Simulation summary

ZnMg₂SeS₂ in Cmc2₁ by G0W0 with spin-orbit coupling → calculated Eg 4.50 eV
AgAsSe in Pnma by HSE06 with spin-orbit coupling → calculated Eg 0.00 eV
calcium iron oxide (CaFe₃O₅) in Cmcm by r2SCAN → calculated Eg 0.00 eV
yttrium titanium tin oxide (Y₄Ti₃SnO₁₄) in R3̄m by an optimally tuned hybrid with spin-orbit coupling → calculated Eg 5.16 eV